| Compound | Symmetry | Method | Lowest Γ-point phonon frequency excluding acoustic modes (imaginary reported as negative) [cm⁻¹] |
|---|---|---|---|
| La₃NaAu₂O₆ | C2/m, monoclinic | MACE-MPA-0 (machine-learned potential) | -56.14 |